When MgSrS4 (I222, orthorhombic) is calculated with DD-RSH-CAM, the theoretical band gap is 3.22 eV.

We ran HISS on Ta3Mo2WB6 (C2) and found that its theoretical band gap is 0.00 eV.